Calculated properties

Crystal  Space group  System  Theory  Remark  Result
gas-phase dissociative ionization e⁻ + Si(vinyl)Cl2 → SiCl2 + C2H3⁺ + 2 e⁻  -  -  ωB97M-V//ωB97X-D3(BJ)  not checked against measurements  thermochemical threshold at 0 K 10.69 eV
Rh  Fm-3m  free-standing 1.14 nm thick (100) film, 6 atomic layers, with 6.9 H atoms/nm² adsorbed in an ordered layer on the top face, 300 K, current along [011], by projection on atomic spheres  DFT (r2SCAN)  -  ballistic conductance projected onto layer 6 from the top, normalized to the total 17.9 %
Si–O bond cleavage at Si(OH)2-O in the Si(OH)2O(SiH2O) ring (a cluster model of strained SiO2) by H3PO4 in aqueous solution  -  microsolvated by 3 extra waters, 1 mol/L etchant, associative route, not the most favorable path found  ωB97M-V/C-PCM//B3LYP-D4  this method missed its lab check  effective activation Gibbs energy at 25 °C (maximum rise above the lowest preceding minimum, reactants included) 52.4 kJ/mol
one Ga atom on a free-standing pristine WS2 monolayer with the trigonal prismatic 1H structure  -  saddle-point geometry for through-sheet diffusion  r2SCAN+rVV10  -  atom-to-midplane distance of the sheet 0.90 Å; Bader charge on the Ga atom 0.74 e; μ_Ga (Hirshfeld) 0.04 μB; net magnetic moment (spin) 1 μB; shortest Ga–S distance d_min 2.12 Å; shortest Ga–W distance d_min 2.36 Å
Ta_Mo+V_S defect complex in free-standing 2H-MoS2 single layer  -  -  r2SCAN+rVV10  a lower bound, as the guest's own compounds aren't counted; not checked against measurements  energy of formation when neutral, molybdenum-rich, taking tantalum from its bcc crystal 1.09 eV; energy of formation when neutral, sulfur-rich, taking tantalum from its bcc crystal -0.29 eV
step in which adsorbed MoOCl3 and adsorbed Si react to give adsorbed MoOCl2 and adsorbed SiCl on Mo(110)  -  -  r2SCAN+rVV10//rev-vdW-DF2  this method puts whole depositions too far uphill  reaction energy for separately adsorbed reactants and products 0.61 eV
monoclinic HfO2  P21/c  Ti on Hf's site next to a vacancy of O, charge -2, spin 1, on the O site with 4 Hf at a mean 2.20 Å, about C1 symmetry, nucleus: O with 2 Hf at 1.98 to 2.04 Å and 1 Ti at 2.17 Å, 2.17 Å from the atom with the most spin  r2SCAN on HSE06 geometries  -  ∫(ρ↑ − ρ↓) dV over the atom's Voronoi cell 0.033 electrons
Ni(tmeda)Cl2* + AlCl3* → Ni(tmeda)Cl* + AlCl4* on the Al/Ni-terminated NiAl(110) surface  -  tmeda: tetramethylethylenediamine  rev-vdW-DF2  this method puts whole depositions too far uphill  reaction energy for separately adsorbed reactants and products -0.56 eV
Pca21-phase HfO2 with scandium on 6.25% of its cation sites, 1.56% of its O sites vacant to compensate and a further 1.56% vacant without compensation  -  σ = 0, Hf30Sc2O62 SQS (one configuration), monodomain, direction 1 = longest axis, direction 3 = +P defined from the fluorite structure  DFT (LDA)  not checked against measurements  stiffness coefficient C44 88 GPa; stiffness coefficient C55 93 GPa; stiffness coefficient C66 128 GPa
InGaZnO4 (amorphous, low density, 5.24 g/cm³)  -  In atom (with a share of the trapped electrons; neighbours O at 2.16, 2.25, 2.30 and 2.39 Å; nearest metal In at 3.04 Å; 5.12 Å from the defect) at an O vacancy holding one H (charge -1; as H on metal; the missing O was bonded to 1 In, 1 Ga and 1 Zn; nearest metals Ga at 1.8 Å, Zn at 2.1 Å, In at 2.3 Å, Zn at 2.9 Å and Zn at 3.2 Å)  DFT (r2SCAN)  such values missed their lab check, which had only other elements; a learned potential made the glass; it may ionize in a larger cell; metals trap two of the electrons, and in HSE06 such forms are almost never as stable as charge +1  ¹¹⁵In NMR quadrupolar coupling parameter C_Q -190 MHz; quadrupolar asymmetry parameter ηQ 0.42
amorphous Si3N4 surface with 4.3 NH2 nm⁻² and 4.3 NH nm⁻²  -  benzenethiol adsorbed, A = 1.16 nm² per cell  transition-state theory on ωB97M-V//r2SCAN+rVV10  not checked against measurements; one patch of a glass that a learned potential made; the slab has a lower form  Arrhenius activation energy for molecular desorption (250 °C) 0.74 eV; decadic logarithm of the molecular desorption rate constant in s⁻¹ at 150 °C 8.3; decadic logarithm of the molecular desorption rate constant in s⁻¹ at 250 °C 10.0; decadic logarithm of the molecular desorption rate constant in s⁻¹ at 350 °C 11.2; decadic logarithm of the molecular desorption rate constant in s⁻¹ at 450 °C 12.0
4H-SiC(0001) surface with each outermost Si atom capped by a single H  -  reaction Si-H* + BuSH → Si-SBu* + H2 (BuSH = butanethiol), A = 0.98 nm² per cell  optB88-vdW//r2SCAN+rVV10  not checked against measurements; on the hexagonally stacked one of this polytype's two terraces  reaction energy from the separated reactants to the adsorbed products -0.65 eV; reaction energy between isolated reactants and isolated products -0.58 eV; reaction energy for desorption of the gaseous product 0.07 eV